Computed values

At the r2SCAN on HSE06 geometries level, a Pt dopant on an Al site (Pt<sub>Al</sub>) in wurtzite AlN (P6<sub>3</sub>mc, no. 186) (charge 0, spin 3/2, about C3v symmetry, nucleus: N with 3 Al at 1.87 to 1.88 Å and 1 Pt at 2.09 Å, 2.09 Å from the atom with the most spin, mean of 3 alike) (remark: in a test radical the isotropic part was over 25% off the all-electron value) shows an isotropic part of the nitrogen-14 hyperfine tensor of 10.1 MHz and a ¹⁴N anisotropic hyperfine constant b (A∥ = a + 2b) of 3.17 MHz.